First-principles data

[r2SCAN] O vacancy–H complex near the amorphous Al2O3/bixbyite In2O3(001) interface, 1.2 Å into the amorphous Al2O3 from interface 1 (remark: one site in one model; a lower structure may be missing; the passivant doesn't stay bonded at the defect; includes a wider rearrangement of the stack; its depth differs with its charge; not checked against measurements): binding energy (positive if bound) relative to interstitial H 4.9 Å into the amorphous Al2O3 (Fermi level at the VBM of bixbyite In2O3) = 0.64 eV, binding energy (positive if bound) relative to interstitial H 4.9 Å into the amorphous Al2O3 (Fermi level at the CBM of bixbyite In2O3) = 0.64 eV